Calculated properties

Crystal & Space group & System & Functional & Remark & Result \\
\hline
Se-site Sb in free-standing 2H-WSe2 single layer & - & - & dielectric-dependent range-separated hybrid r²SCAN & such values missed their lab check & donor level (+/0) above Ev 0.12 eV; donor level (+/0) below Ec 2.45 eV; (+1/0) transition level referenced to vacuum -5.64 eV; acceptor level (0/−) above Ev 0.96 eV; acceptor level (0/−) below Ec 1.62 eV; (0/-1) transition level referenced to vacuum -4.81 eV \\
zinc-blende aluminium phosphide & F-43m & interstitial sodium atom & r²SCAN with HSE06 band edges + a hydrogenic model with r²SCAN's band mass & a lower state may be missing & donor level (+/0) above Ev 2.23 eV; donor level (+/0) below Ec 0.05 eV \\